Calculated properties

Crystal, Symmetry, System, Method, Remark, Average outward movement of the atoms coordinating the defect site [angstrom], max. displacement of host atoms [angstrom]
Sr4MgZnN4, Cmmm, "neutral N vacancy (next to 1 Mg), 30-atom cell", r2SCAN, -, 0.027, 0.173
ordered Sn0.25Ge0.75, P3m1, "neutral Sn vacancy defect (site 2 of 2), 32-atom host supercell", LDA, -, -0.550, 0.599
ordered MoSe0.5Te1.5, P3m1, "neutral Te vacancy defect (site 1 of 3), 24-atom host supercell", rev-vdW-DF2, -, -0.095, 0.121
MgSnO2, Pm, "neutral Mg vacancy defect (site 1 of 3), 24-atom host supercell", r²SCAN+D3(BJ), -, 0.328, 1.062
BiSb3Te6, Cm, "neutral Te vacancy (next to 2 Bi), 30-atom cell", r²SCAN+D3(BJ), -, -0.218, 0.317
ordered Ge1.5Si1.5N4, Pm, "neutral Si vacancy defect (site 1 of 3), 28-atom host supercell", PBE, -, 0.053, 0.241
Nb4CN3, P-3m1, "neutral N vacancy (site 2 of 2), 32-atom cell", PBEsol, -, 0.004, 0.052
Ga2Al3P2As3, Cm, "neutral As vacancy defect (site 2 of 3), 30-atom host supercell", PBE, -, -0.240, 0.283
ordered MoS0.75Te1.25, Cm, "neutral Te vacancy defect (site 3 of 5), 24-atom host supercell", r²SCAN+rVV10, -, -0.068, 0.087
BiSb3Se3Te3, P1, "neutral Te vacancy defect (site 3 of 3), 30-atom host supercell", PBE+D3(BJ), -, -0.166, 0.363
Sn4Ge5Si5, P1, "neutral Sn on the Ge site (site 3 of 5), 28-atom host supercell", PBEsol, -, 0.121, 0.157
SnGe2Si3N8, Pm, "neutral N vacancy defect (site 8 of 8), 28-atom host supercell", PBE, -, 0.015, 0.039
Ca3Ag3AsP2, P3, "neutral P vacancy defect (next to 6 Ag and 3 Ca), 27-atom host supercell", r2SCAN, -, -0.074, 0.102
Ta2VB6, R-3m, "neutral Ta on the vanadium site, 36-atom host supercell", r2SCAN, -, 0.029, 0.030
Zr2CS MAX phase, P63/mmc, "neutral C on the S site, 32-atom host supercell", r2SCAN, -, -0.154, 0.155
InGaZnO4, R3m, "neutral In vacancy defect, 28-atom host supercell", PBEsol, -, 0.206, 0.280
B2 CoFe, Pm-3m, "neutral Fe vacancy defect, 32-atom host supercell", PBEsol, -, -0.020, 0.023
Co3Al8, C2/m, "neutral Co vacancy defect (next to 11 Al and 1 Co), 33-atom host supercell", LDA, -, 0.024, 0.133
ordered PbS0.5Se0.5, R-3m, "neutral Pb vacancy defect, 28-atom host supercell", PBEsol, -, 0.119, 0.177
ordered W0.75Mo0.25Se2, P-6m2, "neutral Se vacancy defect (site 3 of 4), 36-atom host supercell", rev-vdW-DF2, -, -0.085, 0.093
Mg2Zn3S5, Cm, "neutral Mg-on-Zn antisite (site 3 of 3), 30-atom cell", PBEsol, -, 0.087, 0.090
ScTi3N4, Pm-3m, "neutral Ti vacancy defect, 32-atom host supercell", PBE, -, 0.099, 0.129
MnO, R-3m, "neutral Mn vacancy defect, 28-atom host supercell", PBEsol, -, 0.250, 0.270
Ge11C, P3m1, "neutral Ge vacancy defect (site 6 of 11), 36-atom host supercell", PBE, -, 0.505, 0.854
ordered Sn0.375Ge0.625, P3m1, "neutral Sn vacancy defect (site 3 of 3), 32-atom host supercell", PBEsol, -, -0.540, 0.558
InCu7O4, C2/m, "neutral Cu vacancy defect (site 3 of 4), 24-atom host supercell", PBE, -, 0.140, 0.176
ordered Sc0.5Al0.5N, R-3m, "neutral Al on the Sc site, in-plane biaxial strain of +2%, (0001) orientation (pseudocubic {111}), 32-atom simulation cell", LDA, -, -0.066, 0.083
CaSO4, F-43m, "neutral S vacancy, 24-atom cell", PBE, -, -0.224, 0.315
CuPt-ordered Ga2AsSb, R3m, "neutral As vacancy, 28-atom cell", PBE, -, -0.649, 2.485
MnInAlO4, Imma, "neutral O vacancy defect (next to 2 Al, 1 In and 1 Mn), 28-atom host supercell", PBEsol, not the ground state, -0.028, 0.728
9R Li, -, "neutral monovacancy (site 1 of 2), 48-atom host supercell", PBEsol, -, -0.034, 0.069
In2GaAlN4, I-4, "neutral Ga on the In site (site 1 of 2), 32-atom host supercell", PBEsol, -, -0.144, 0.146